## KNa$_2$Ag$_3$Cl$_6$ [C2/m, No. 12]
r²SCAN + SOC results
spin-orbit-induced spin splitting in the valence band: 0.00 meV
k-linear spin-splitting coefficient of the valence band: 0.00 eV Å
magnitude of the conduction-band spin splitting: 0.00 meV
spin-splitting strength α in the conduction band: 0.00 eV Å

## BaBi$_2$Al$_4$O$_{12}$ [I4/m, No. 87]
r²SCAN + SOC results
spin-orbit-induced spin splitting in the valence band: 0.00 meV
k-linear spin-splitting coefficient of the valence band: 0.00 eV Å
magnitude of the conduction-band spin splitting: 0.00 meV
spin-splitting strength α in the conduction band: 0.00 eV Å

## Zn2AsPO7 [Cm]
r²SCAN + SOC results
spin-orbit-induced spin splitting in the valence band: 0.00 meV
magnitude of the conduction-band spin splitting: 0.00 meV

## LaGaF$_6$ [R$\bar{3}$m, No. 166]
r²SCAN + SOC results
spin-orbit-induced spin splitting in the valence band: 0.00 meV
k-linear spin-splitting coefficient of the valence band: 0.00 eV Å
magnitude of the conduction-band spin splitting: 0.00 meV
spin-splitting strength α in the conduction band: 0.00 eV Å

## RbAg$_2$TaS$_4$ [Ama2, No. 40]
r²SCAN + SOC results
spin-orbit-induced spin splitting in the valence band: 24 meV
magnitude of the conduction-band spin splitting: 15 meV

## Ca(BF$_4$)F [C2/c, No. 15]
r²SCAN + SOC results
spin-orbit-induced spin splitting in the valence band: 0.00 meV
k-linear spin-splitting coefficient of the valence band: 0.00 eV Å
magnitude of the conduction-band spin splitting: 0.00 meV
spin-splitting strength α in the conduction band: 0.00 eV Å

## K2AtF [P4/nmm]
r²SCAN + SOC results
spin-orbit-induced spin splitting in the valence band: 0.00 meV
k-linear spin-splitting coefficient of the valence band: 0.00 eV Å
magnitude of the conduction-band spin splitting: 0.00 meV
spin-splitting strength α in the conduction band: 0.00 eV Å

## BaCu$_2$O$_4$ [I4$_1$/a, No. 88]
r²SCAN + SOC results
spin-orbit-induced spin splitting in the valence band: 0.00 meV
k-linear spin-splitting coefficient of the valence band: 0.00 eV Å
magnitude of the conduction-band spin splitting: 0.00 meV
spin-splitting strength α in the conduction band: 0.00 eV Å

## ordered Mg$_{0.5}$Cd$_{0.5}$Se [Pmn2$_1$, No. 31]
r²SCAN + SOC results
spin-orbit-induced spin splitting in the valence band: 0.00 meV
magnitude of the conduction-band spin splitting: 0.00 meV
spin-splitting strength α in the conduction band: 0.05 eV Å

## Sr2AuN [R3m]
r²SCAN + SOC results
spin-orbit-induced spin splitting in the valence band: 13 meV
magnitude of the conduction-band spin splitting: 30 meV
spin-splitting strength α in the conduction band: 0.43 eV Å

## La$_2$H$_2$ICl$_3$ [P3m1, No. 156]
r²SCAN + SOC results
spin-orbit-induced spin splitting in the valence band: 0.00 meV
magnitude of the conduction-band spin splitting: 15 meV

## C$_{16}$H$_{20}$O$_2$ [P$\bar{1}$, No. 2]
r²SCAN + SOC results
spin-orbit-induced spin splitting in the valence band: 0.00 meV
k-linear spin-splitting coefficient of the valence band: 0.00 eV Å
magnitude of the conduction-band spin splitting: 0.00 meV
spin-splitting strength α in the conduction band: 0.00 eV Å